Computed values

The reaction O-H* + Hf(MeCp)2Me(OMe) → O-Hf(MeCp)2(OMe)* + CH4 (Hf(MeCp)2Me(OMe) = methoxo(methyl)bis(methylcyclopentadienyl)hafnium) on amorphous SiO₂ with 4.1 OH per 100 Å² of surface (1.45 nm² supercell, gas pressure 10 Pa) was studied in transition-state theory on rev-vdW-DF2//r2SCAN+rVV10 (remark: this method missed its lab check on sticking probabilities; a lower path may exist; one patch of a glass that a learned potential made; the reference surface relaxed to a lower form; the slab has a lower form; with estimated vibrations), where its activation energy for reaction out of the adsorbed state from the Arrhenius equation at 250 °C equals 0.66 eV, its log10 of the rate constant from the adsorbed state in s⁻¹ at 250 °C equals 6.0, its log10 of the reverse rate constant in s⁻¹ at 250 °C equals -4.9 and its log10 of the fraction of impinging molecules that react at 250 °C equals -0.9.

Within transition-state theory on HSE06-D3(BJ)//r2SCAN+rVV10, the reaction N-H* + SiHCl3 → N-SiHCl2* + HCl on amorphous Si3N4 with 4.3 NH2 and 4.3 NH per nm² (1.16 nm² cell, gas at 10 Pa) (remark: r2SCAN+rVV10 missed its lab check on sticking probabilities; includes a surface proton's move; its edge-sharing tetrahedra may be unusually reactive; one patch of a glass that a learned potential made; the slab has a lower form) is found to have an activation energy for reaction out of the adsorbed state from the Arrhenius equation at 250 °C of 0.48 eV and a log10 of the rate constant from the adsorbed state in s⁻¹ at 250 °C of 8.1.